DFT results

Q: What does r2SCAN with HSE06's shift give for amorphous Si27As19Te31Se23 (remark: a learned potential made the glass; this method failed a lab check: Tauc gap, between like materials)?
A: The computed Tauc gap is 1.270 eV.

Task: estimate the r²SCAN result for amorphous Fe56P18Si16Ta10 (remark: a learned potential made the glass).
Answer: harmonic heat capacity (500 K) 0.402 J/(g K) and harmonic heat capacity (600 K) 0.407 J/(g K)

Task: estimate the r2SCAN+rVV10 result for a-Zr₀.₄₅Hf₀.₃₆Mg₀.₁₉O₁.₈₁ (remark: a learned potential made the glass).
Answer: Cahill-Pohl minimum thermal conductivity at 300 K 1.0 W/(m K), Cahill-Pohl minimum thermal conductivity at high temperature 1.2 W/(m K), longitudinal speed of sound 5.51 km/s and transverse speed of sound 2.86 km/s

Task: estimate the r2SCAN+rVV10 result for a-Y₀.₆₄Hf₀.₃₆O₁.₆₈ (remark: a learned potential made the glass; this method failed its lab check; its conductivities tend to be low).
Answer: Allen-Feldman thermal conductivity at 300 K 0.872 W/(m K) and thermal diffusivity at 300 K 0.364 mm²/s

Q: What does r2SCAN+rVV10 give for a-Hf₀.₅₁Al₀.₃₄Ti₀.₁₅O₁.₈₃ (remark: a learned potential made the glass)?
A: The Cahill-Pohl minimum thermal conductivity at 300 K is 1.1 W/(m K), the Cahill-Pohl minimum thermal conductivity at high temperature is 1.2 W/(m K), the longitudinal speed of sound is 5.45 km/s and the transverse speed of sound is 2.85 km/s.

Q: What does r2SCAN+rVV10 give for Ga–In–Zn–O glass (23 at.% Ga, 9.6 at.% In, 9.2 at.% Zn and 58.2 at.% O) (remark: a learned potential made the glass; this method failed its lab check; its conductivities tend to be low)?
A: The Allen-Feldman thermal conductivity (100 K) is 0.461 W/(m K), the Allen-Feldman thermal conductivity (150 K) is 0.600 W/(m K), the Allen-Feldman thermal conductivity (200 K) is 0.692 W/(m K), the Allen-Feldman thermal conductivity (250 K) is 0.754 W/(m K), the Allen-Feldman thermal conductivity (400 K) is 0.851 W/(m K) and the Allen-Feldman thermal conductivity (500 K) is 0.880 W/(m K).

Task: estimate the r²SCAN result for a-SiCaOxNy (Si:Ca = 60:40, O:N = 81:19) (remark: a learned potential made the glass).
Answer: static dielectric constant 8.832

Task: estimate the r2SCAN+rVV10 result for amorphous Hf55Si26Al19 oxide (remark: a learned potential made the glass; this method failed its lab check; its conductivities tend to be low).
Answer: Allen-Feldman thermal conductivity (100 K) 0.347 W/(m K), Allen-Feldman thermal conductivity (150 K) 0.480 W/(m K), Allen-Feldman thermal conductivity (200 K) 0.581 W/(m K), Allen-Feldman thermal conductivity (250 K) 0.657 W/(m K), Allen-Feldman thermal conductivity (400 K) 0.787 W/(m K) and Allen-Feldman thermal conductivity (500 K) 0.830 W/(m K)